- intermetallic Ta3NbZn12 in P-6m2, No. 187: r2SCAN meta-GGA density of states within about 0.4 eV of the Fermi energy 0.502 states/eV per atom, mixing enthalpy with respect to P-6m2 TaZn3 and P-6m2 NbZn3 1.787 meV atom⁻¹
- Al3GaTeSeS2 in Pm, No. 6: r2SCAN meta-GGA bulk modulus K 40 GPa